formula & symmetry & functional & result \\
\hline
InTi₄N₅ & C2/m & r2SCAN meta-GGA & volume 11.3 Å³/atom \\
SrW5Si3 & Cmcm & the learned potential PET-MAD, at its own relaxed structure and not DFT's & volume in a learned potential, at its own relaxed structure 17.75 Å³ per atom; formation energy in a learned potential, at its own relaxed structures -0.031 eV per atom; energy above rivals in a learned potential, at its own relaxed structures 197 meV per atom \\